| compound | symmetry | functional | electronic DOS at the Fermi energy [per eV per atom] |
|---|---|---|---|
| orthorhombic PdMgLa | Pmma, orthorhombic | r²SCAN | 0.66 |
| Fe6PdPt5 | Immm | r²SCAN | 0.62 |
| trigonal Ag3BaSb2 | P-3m1, trigonal | r2SCAN+rVV10 | 0.51 |
| monoclinic Sc4GeTe2Se | P2/m, monoclinic | r²SCAN | 0.44 |
| orthorhombic GaZnNi | Amm2, orthorhombic | r²SCAN | 0.39 |
| monoclinic Zn2RhLa2 | C2/m, monoclinic | r²SCAN | 0.72 |
| ScPdAu6 | C2/m | r²SCAN | 0.37 |
| HfCu2Au8 | C2/m | r²SCAN | 0.24 |
| monoclinic NiCu2GeSe4 | C2, monoclinic | r²SCAN | 0.098 |
| orthorhombic AlBa2Si | Amm2, orthorhombic | r²SCAN | 0.36 |
| tetragonal PdRh2Ge2 | P4/mbm, tetragonal | r²SCAN | 0.38 |
| cubic SnMnPd2 | Fm-3m, cubic | r²SCAN | 0.38 |
| orthorhombic SnCuBiS4 | Imma, orthorhombic | r²SCAN | 0.032 |
| tetragonal Zn4Pt5Ti | P4/mmm, tetragonal | r²SCAN | 0.35 |
| tetragonal Ga3Pt4PdSr2 | P-4m2, tetragonal | r²SCAN | 0.41 |
| tetragonal Ga2InIr2 | P4/mbm, tetragonal | r²SCAN | 0.25 |
| monoclinic Ga2PdMg8 | C2/m, monoclinic | r²SCAN | 0.29 |
| tetragonal PdSrGe2Si | I4mm, tetragonal | r²SCAN | 0.34 |
| triclinic Zn4Ag7Mg | P-1, triclinic | r²SCAN | 0.24 |
| tetragonal Cu4Ti2Sc | I4/mmm, tetragonal | r²SCAN | 0.53 |
| tetragonal AuNbZr6 | I4/mmm, tetragonal | r²SCAN | 1.07 |
| hexagonal Al2MnTi6 | P-62m, hexagonal | r²SCAN | 0.84 |
| monoclinic YLa2Sr3Te6 | C2/m, monoclinic | r2SCAN+rVV10 | 0.45 |
| cubic Rh4InTe8 | F-43m, cubic | r2SCAN+rVV10 | 0.50 |